First-principles data

Within PBEsol, NiPdSi₄ [P4/mmm] (fixed CoNiSi₄ cell) is found to have an average nearest-neighbor distance ⟨dNN⟩ of 2.276 Å and an average Pd-site bond length (8 nearest neighbors) of 2.362 Å.
Within PBEsol, MgO₂Zn [P6̄m2] (under biaxial strain of +2% in the (0001) plane, other dimensions fixed) is found to have an average nearest-neighbor distance ⟨dNN⟩ of 2.046 Å, a minimum first-shell distance around O of 2.046 Å and a largest O–ligand distance in the first coordination shell of 2.141 Å.
Within PBEsol, zincblende cadmium selenide [F4̄3m] (under biaxial strain of +2.4% in the (001) plane, other dimensions fixed) is found to have an average nearest-neighbor distance ⟨dNN⟩ of 2.680 Å, a minimum first-shell distance around Se of 2.680 Å and a largest Se–ligand distance in the first coordination shell of 2.680 Å.
diamond-cubic Ge [Fd-3m] (+1.5% biaxial strain in the (001) plane, other dimensions held) was studied in PBEsol, where its average nearest-neighbor distance ⟨dNN⟩ equals 2.480 Å, its minimum first-shell distance around Ge equals 2.480 Å and its largest Ge–ligand distance in the first coordination shell equals 2.480 Å.